Calculated properties

1. 4H-silicon carbide, Mn substitutional on C, 4H polytype, quasi-cubic (k) C site, charge +1, 2 unpaired electrons, Mn relaxed off the site, like an interstitial beside a vacancy, no free-carrier scattering, 1e20 defects/cm³, averaged over directions: r2SCAN + T-matrix and Boltzmann transport (remark: this method missed its lab check on dopants that give free carriers; the defect's scattering is probably a little low; leaves out scattering by the defect's spin or reorientation) lattice thermal conductivity at 300 K (with only the defect's force-constant change) 209 W/(m K)
2. ZnInGaO4 (R3m), Au on Ga's site, ordered model, neutral, 1e20 defects/cm³: PBEsol (partly with r2SCAN force constants) + T-matrix and Boltzmann transport (remark: the same calculation in r2SCAN missed its lab check; the real, disordered material conducts heat much less well) lattice thermal conductivity at 300 K (along c) 12.4 W/(m K)